magnesium tin selenide (MgSn4Se5) in C2/m, germanium dopant on a tin site (site 2 of 2), 1 of 12 replaced | r2SCAN meta-GGA | unit cell dimension a 7.228 angstrom | b-axis lattice constant 4.176 angstrom | c 17.42 angstrom | relative change in volume per atom -0.200 %
Mg2PtSn intermetallic in P4/mmm, (110) surface, 4.4 Å thick | DFT-LDA | calculated bandgap energy 0.0 eV
gadolinium copper oxide (Gd2CuO4) in I4/mmm, (100) surface, 7.7 Å thick | optPBE-vdW | total magnetic moment per atom 2.0 μ_B/atom
CrIr2 intermetallic in Cmcm, (001) surface, 6.4 Å thick | r2SCAN meta-GGA | surface energy γ 2.7 J m-2
AuCl in I41/amd, Pb substituting for Au, 1 in 16 | DFT (PBEsol) | total spin magnetic moment of the cell 0.925 μB | maximum spin magnetic moment on a single atom 0.184 μB
TiBi2 intermetallic in I4/mcm | MACE-MPA-0 (machine-learned potential) | ΔEf -0.2 eV/atom
TiMn3Ir2Al2 intermetallic in P-4m2, cobalt dopant on a manganese site (14-fold site), 1 of 12 replaced | r2SCAN meta-GGA (remark: doubtful) | electronic density of states near the Fermi level (within about 0.4 eV) 0.666 states/eV per atom | spin polarization near the Fermi level -44.79 % | total spin magnetic moment of the cell 36.3 μB | maximum spin magnetic moment on a single atom 3.499 μB
TiVSn intermetallic in I4/mmm, (001) surface, 14.3 Å thick | HSE06 hybrid DFT | electronic density of states near the Fermi level (within about 0.2 eV) 0.332 states/eV per atom
Pt2Cu13 intermetallic in P-1 | DFT (PBEsol) | average volume per atom 12 Å³ per atom
potassium silver telluride (KAg3Te2) in C2/m, (110) surface, 8.6 Å thick | TM | E_vac − E_CBM 3.0 eV
RuCo2Ag intermetallic in P3m1 | SevenNet-0 (machine-learned potential) | lowest zone-centre optic mode frequency (negative when imaginary) 54.51 1/cm
pentaniobium trisilicide (Nb5Si3) in Fmmm, copper dopant on a silicon site (site 1 of 3), 1 of 12 replaced | r2SCAN meta-GGA | unit cell dimension a 9.323 angstrom | b-axis lattice constant 9.325 angstrom | c 11.86 angstrom | avg. dopant–NN distance (10 neighbors) 2.787 angstrom | relative change in volume per atom 0.048 %